Ti(HBr)(NH2) adsorbed on the N/Ti-terminated TiN(100) surface by rev-vdW-DF2 (remark: some starts fell apart, so it may be short-lived) -> shortest bond from adsorbate Ti to surface N 1.90 Å, shortest bond from adsorbate Ti to surface Ti 2.84 Å, shortest bond from adsorbate N to surface Ti 2.22 Å, Ti-Br bond length within the adsorbate 2.50 Å, Br-H bond length within the adsorbate 1.69 Å, Ti-N bond length within the adsorbate 2.02 Å